Computed values

Q: What does PET-OMat-S (machine-learned potential) give for Zr5Ti3Au2Ag2 (space group Imm2)?
A: The bulk modulus is 106 GPa.

Q: What does MACE-MPA-0 (machine-learned potential) give for Co1 Rh1 Se4 Ti1 (space group No. 8)?
A: The bulk modulus is 79 GPa.

Task: estimate the DFT (PBEsol) result for Ca2 Po1 Te1 (space group No. 123).
Answer: bulk modulus 38 GPa

Q: What does MEAM (force field) give for Fe4 Mn1 (space group No. 139)?
A: The bulk modulus is 163 GPa.

Q: What does DFT (PBEsol) give for ScInN2 (space group Pmc21)?
A: The bulk modulus is 139 GPa.

Task: estimate the PET-MAD-S 1.6 (machine-learned potential) result for In2 Sb1 Se1 (space group No. 12).
Answer: bulk modulus 54 GPa

Q: What does PET-OMat-S (machine-learned potential) give for Co2 Hf1 Nb2 Si4 Ti1 (space group No. 8)?
A: The bulk modulus is 180 GPa.

Q: What does PET-OMAD-S (machine-learned potential) give for Hf4 Ru1 Zn3 (space group No. 123)?
A: The bulk modulus is 130 GPa.

Q: What does DFT (PBEsol) give for Ti2NiPd (space group Cmmm)?
A: The bulk modulus is 174 GPa.

Q: What does r2SCAN meta-GGA give for Ag1 Pt2 S3 (space group No. 164)?
A: The bulk modulus is 70 GPa.

Q: What does DFT (PBEsol) give for SrPd2AsP3 (space group Imm2)?
A: The bulk modulus is 97 GPa.

Task: estimate the HSE06 hybrid DFT result for As1 Ba1 La1 Se1 (space group No. 160).
Answer: bulk modulus 51 GPa

Q: What does DFT (PBEsol) give for Au1 Pd2 Pt1 (space group No. 12) (remark: doubtful: it relaxed to a cell whose proportions differ from the given one's by over 8%)?
A: The bulk modulus is 217 GPa.

Q: What does PET-MAD-S 1.6 (machine-learned potential) give for Ag8 Al3 Ga3 (space group No. 6)?
A: The bulk modulus is 84 GPa.

Task: estimate the SevenNet-l3i5 (machine-learned potential) result for Ag1 Se3 Sr1 Y1 (space group No. 11).
Answer: bulk modulus 45 GPa

Q: What does PET-OMat-S (machine-learned potential) give for Ce3YAg8In4 (space group Pm-3m)?
A: The bulk modulus is 64 GPa.

Task: estimate the DFT (PBEsol) result for Ag2 Ba1 Y1 (space group No. 123).
Answer: bulk modulus 45 GPa

Q: What does DFT (PBEsol) give for Hf4 S3 Zr2 (space group No. 2)?
A: The bulk modulus is 140 GPa.

Q: What does MACE-MPA-0 (machine-learned potential) give for Ag1 Cu3 O8 Sc4 (space group No. 166)?
A: The bulk modulus is 131 GPa.

Task: estimate the MACE-MPA-0+D3(BJ) (machine-learned potential) result for Bi1 O3 Sr1 (space group No. 146).
Answer: bulk modulus 86 GPa

Q: What does MACE-MPA-0 (machine-learned potential) give for Pt2 Si2 Ti1 Zr1 (space group No. 26)?
A: The bulk modulus is 192 GPa.

Task: estimate the SevenNet-0 (machine-learned potential) result for Bi1 O3 Sb1 (space group No. 4).
Answer: bulk modulus 24 GPa

Q: What does DFT (PBEsol) give for Bi1 La2 Sb1 Sc1 Zr1 (space group No. 44)?
A: The bulk modulus is 69 GPa.

Task: estimate the SevenNet-l3i5 (machine-learned potential) result for RuNi2Cu2Al5 (space group Amm2).
Answer: bulk modulus 155 GPa

Q: What does DFT (PBEsol) give for Au2 Pt1 Zn1 (space group No. 99)?
A: The bulk modulus is 182 GPa.

Q: What does DFT (PBEsol) give for Ag3 Cu3 O2 (space group No. 1)?
A: The bulk modulus is 132 GPa.

Q: What does MEAM (force field) give for CoNi5Al9 (space group R3)?
A: The bulk modulus is 118 GPa.

Q: What does DFT (PBEsol) give for Ag1 Ca4 Cd3 (space group No. 229)?
A: The bulk modulus is 37 GPa.

Task: estimate the DFT (PBEsol) result for Hf2 Pt1 Si2 (space group No. 127).
Answer: bulk modulus 186 GPa

Task: estimate the PET-OMat-S (machine-learned potential) result for Hf4 Se3 Te1 (space group No. 5).
Answer: bulk modulus 125 GPa

Task: estimate the PET-MAD-S 1.6 (machine-learned potential) result for Sc3Pd2 (space group P4/mbm).
Answer: bulk modulus 83 GPa

Task: estimate the PET-OMat-S (machine-learned potential) result for Cu1 Fe1 Ni2 Ru2 (space group No. 5) (remark: not the ground state).
Answer: bulk modulus 154 GPa